First-principles data

The reaction Zr-O + H2 → Zr-H + H-O of one molecule with one Zr-O bond in Zr2Al2O7 (amorphous) (a single bond of length 2.12 Å selected for low TS energy, target Zr bound to 6 O, departing O bound to 2 Al plus 1 Zr at 108° and 130° from the bond) was studied in PBE0-D3(BJ) on r2SCAN+rVV10 geometries (remark: a learned potential made the glass; the attacked bond doesn't fully break), where its calculated gap of the cell at Γ (at the transition state) equals 6.03 eV and its calculated gap of the cell at Γ (in the product) equals 5.85 eV.
Within PBE0-D3(BJ) on r2SCAN+rVV10 geometries, the reaction Si-O + HBr → Si-Br + H-O of one molecule with one Si-O bond in amorphous fluorinated silicon oxide (SiOF) with 7 at.% fluorine (simulation cell Si36F8O68) (at one 1.59 Å bond picked as typical, with the attacked Si bonded to 1 F and 3 O, and the leaving O to 2 Si at an angle of 153° to the bond) (remark: the glass is a bond-switching model; the attacked bond doesn't fully break) is found to have a calculated gap of the cell at Γ (at the transition state) of 6.28 eV and a calculated gap of the cell at Γ (in the product) of 6.84 eV.
The reaction Al-O + CH3OH → Al-OCH3 + H-O of one molecule with one Al-O bond in LaAlO3 (amorphous) (at one 1.72 Å bond chosen for a low-energy saddle point, where the Al under attack has 4 O neighbours and the leaving O has 1 Al and 2 La, its other bonds lying at 103° and 143° to this one) was studied in PBE0-D3(BJ) on r2SCAN+rVV10 geometries (remark: a learned potential made the glass), where its calculated gap of the cell at Γ (before the molecule comes) equals 6.04 eV and its calculated gap of the cell at Γ (with the molecule beside it, before it reacts) equals 6.08 eV.
Within PBE0-D3(BJ) on r2SCAN+rVV10 geometries, the reaction Si-O + HCl → Si-Cl + H-O of one molecule with one Si-O bond in low-density SiO2 glass (attack on the Si of an SiO4 unit at one 1.62 Å bond chosen for a low saddle point, leaving O shared by 2 Si with a bridging angle of 129°) (remark: the glass is a bond-switching model) is found to have a calculated gap of the cell at Γ (before the molecule comes) of 8.24 eV and a calculated gap of the cell at Γ (with the molecule beside it, before it reacts) of 7.79 eV.
Within PBE0-D3(BJ) on r2SCAN+rVV10 geometries, the reaction Si-Si + HBr → Si-Br + H-Si of one molecule with one Si-Si bond in amorphous hydrogenated silicon with 10 at.% hydrogen content (simulated as H12Si108) (reaction at one typical bond 2.31 Å long, with 4 Si around the attacked silicon and 4 Si around the outgoing one, whose remaining bonds lie 100°, 103° and 109° from the reacting bond) (remark: a learned potential made the glass) is found to have a calculated gap of the cell at Γ (before the molecule comes) of 2.33 eV.
Within PBE0-D3(BJ) on r2SCAN+rVV10 geometries, the reaction Ge-S + H2 → Ge-H + H-S of one molecule with one Ge-S bond in amorphous GeS2 (at one 2.26 Å bond picked as typical, with the attacked Ge bonded to 4 S, and the leaving S to 2 Ge at an angle of 82° to the bond) (remark: a learned potential made the glass) is found to have a calculated gap of the cell at Γ (before the molecule comes) of 3.29 eV, a calculated gap of the cell at Γ (with the molecule beside it, before it reacts) of 3.30 eV, a calculated gap of the cell at Γ (at the transition state) of 2.98 eV and a calculated gap of the cell at Γ (in the product) of 3.29 eV.
The reaction Si-Si + HCl → Si-Cl + H-Si of one molecule with one Si-Si bond in amorphous Si40O70 cell representing SiOₓ at x = 1.75 (one typical site, d(Si–Si) = 2.34 Å, attacked Si bound to 3 O + 1 Si, leaving Si to 3 O + 1 Si, ∠(attacked–leaving–neighbor) = 102°, 115°, 120°) was studied in PBE0-D3(BJ) on r2SCAN+rVV10 geometries (remark: the glass is a bond-switching model; the highest of 2 saddles), where its calculated gap of the cell at Γ (at the transition state) equals 6.27 eV.
The reaction Si-O + HCl → Si-Cl + H-O of one molecule with one Si-O bond in Si28B6P4O75 model of BPSG with three B and two P for every 14 Si (one representative site, d(Si–O) = 1.6 Å, ∠Si–O–Si = 138°, attacked Si bound to 4 O, leaving O to 2 Si) was studied in PBE0-D3(BJ) on r2SCAN+rVV10 geometries (remark: the glass is a bond-switching model; the attacked bond doesn't fully break), where its calculated gap of the cell at Γ (at the transition state) equals 6.49 eV and its calculated gap of the cell at Γ (in the product) equals 6.74 eV.
Within PBE0-D3(BJ) on r2SCAN+rVV10 geometries, the reaction Hf-O + HBr → Hf-Br + H-O of one molecule with one Hf-O bond in Hf2Si2O5N2 (amorphous) (single typical site: bond length 1.97 Å, Hf under attack with 4 O and 2 N neighbors, departing O with 2 Hf neighbors and a bond angle of 132°) (remark: a learned potential made the glass; the molecule falls apart with no barrier; the attacked bond doesn't fully break) is found to have a calculated gap of the cell at Γ (in the product) of 4.98 eV.
The reaction Si-C + CH3OH → Si-OCH3 + H-C of one molecule with one Si-C bond in hybrid organosilica glass (SiCOH) with CH2 substituted for one in four bridging oxygens (simulation cell Si32C16O48H32) (one representative site, d(Si–C) = 1.86 Å, attacked Si bound to 2 O + 2 C, leaving C to 2 H + 2 Si, ∠Si–C–X = 108°, 110°, 118°) was studied in PBE0-D3(BJ) on r2SCAN+rVV10 geometries (remark: the glass is a bond-switching model), where its calculated gap of the cell at Γ (before the molecule comes) equals 7.01 eV, its calculated gap of the cell at Γ (with the molecule beside it, before it reacts) equals 7.07 eV, its calculated gap of the cell at Γ (at the transition state) equals 6.55 eV and its calculated gap of the cell at Γ (in the product) equals 7.03 eV.
Within PBE0-D3(BJ) on r2SCAN+rVV10 geometries, the reaction Si-O + CH3OH → Si-OCH3 + H-O of one molecule with one Si-O bond in Si2N2O (amorphous) (single site chosen for a low-energy transition state: bond length 1.63 Å, Si under attack with 3 O and 1 N neighbors, departing O with 2 Si neighbors and a bond angle of 122°) (remark: a learned potential made the glass) is found to have a calculated gap of the cell at Γ (before the molecule comes) of 5.91 eV and a calculated gap of the cell at Γ (with the molecule beside it, before it reacts) of 5.97 eV.
The reaction Si-O + H2S → Si-SH + H-O of one molecule with one Si-O bond in amorphous SiOCN with 11% H (modelled as Si40O40N18C10H14) (at one 1.61 Å bond picked as typical, with the attacked Si bonded to 2 O, 1 N and 1 C, and the leaving O to 2 Si at an angle of 152° to the bond) was studied in PBE0-D3(BJ) on r2SCAN+rVV10 geometries (remark: the glass is a bond-switching model), where its calculated gap of the cell at Γ (before the molecule comes) equals 6.04 eV and its calculated gap of the cell at Γ (with the molecule beside it, before it reacts) equals 5.74 eV.
The reaction Si-O + H2 → Si-H + H-O of one molecule with one Si-O bond in La2Si2O7 (amorphous) (at one 1.59 Å bond chosen for a low-energy saddle point, where the Si under attack has 4 O neighbours and the leaving O has 1 Si and 2 La, its other bonds lying at 94° and 114° to this one) was studied in r2SCAN+rVV10 (remark: a learned potential made the glass; the attacked bond doesn't fully break), where its calculated gap of the cell at Γ (at the transition state) equals 3.88 eV and its calculated gap of the cell at Γ (in the product) equals 4.47 eV.
The reaction Al-O + HBr → Al-Br + H-O of one molecule with one Al-O bond in amorphous Al2SiO5 (at one 1.91 Å bond picked as typical, with the attacked Al bonded to 6 O, and the leaving O to 3 Al at angles of 95° and 164° to the bond) was studied in PBE0-D3(BJ) on r2SCAN+rVV10 geometries (remark: a learned potential made the glass; the molecule falls apart with no barrier), where its calculated gap of the cell at Γ (in the product) equals 6.17 eV.
Within PBE0-D3(BJ) on r2SCAN+rVV10 geometries, the reaction Zn-O + H2 → Zn-H + H-O of one molecule with one Zn-O bond in amorphous ZnSnO3 (at one 2.06 Å bond picked as typical, with the attacked Zn bonded to 5 O, and the leaving O to 2 Sn and 2 Zn at angles of 104°, 109° and 110° to the bond) (remark: a learned potential made the glass; reducing the cations instead may be far more favourable; the attacked bond doesn't fully break; a higher saddle may lie on the way) is found to have a calculated gap of the cell at Γ (at the transition state) of 2.53 eV.
The reaction La-O + H2O → La-OH + H-O of one molecule with one La-O bond in La2Hf2O7 (amorphous) (a 2.5-Å bond chosen so that the product is low in energy, with 7 O on the attacked La and 2 Hf plus 1 La on the leaving O at 105° and 108° to the bond) was studied in PBE0-D3(BJ) on r2SCAN+rVV10 geometries (remark: a learned potential made the glass; the attacked bond doesn't fully break), where its calculated gap of the cell at Γ (at the transition state) equals 5.84 eV and its calculated gap of the cell at Γ (in the product) equals 6.11 eV.